Simulation summary

When a neutral Ga-on-Al antisite (site 2 of 6) in ScGaAl6N8 (Pm) (32-atom cell) is calculated with r2SCAN meta-GGA, the mean outward shift of the defect site's first shell of neighbours is 0.047 Å and the largest shift of a host atom is 0.051 Å.
When BaNiO5Y2 (Immm) is calculated with DFT (PBEsol) (remark: not the ground state; doubtful), the formation energy is -2.78 eV/atom.
We ran r2SCAN+rVV10 on Sb substituting for Se in Sn2PtSe6 (P-31m) (1 in 18) and found that its lattice constant a is 6.610 Å, its lattice constant c is 5.901 Å, its mean distance from the doped site to its 3 nearest neighbours is 2.825 Å and its change in volume per atom is -1.784 %.
When the (010) surface of TaWMo2 (Immm) (6.7 Å film) is calculated with DFT-LDA, the work function is 4.97 eV.
When Sb4Sc5Se(010) surface (Immm) (film thickness 8.6 Å) is calculated with SOGGA, the work function is 3.82 eV.
We ran DFT (PBEsol) on a neutral In vacancy in Ag5AuIn2 (Pbam) (relative to the pure elements, supercell of 32 atoms) and found that its formation energy is 1.10 eV.
When a sheet of AlPSSi is calculated with r2SCAN meta-GGA (remark: doubtful), the electron affinity is 4.27 eV.
We ran DFT (PBEsol) on a neutral Ga vacancy (5-fold site) in Ca2Cu4Ga3Zn (P-4m2) (30 atoms per supercell) and found that its density of states within about 0.4 eV of the Fermi level is 0.477 states/eV per atom.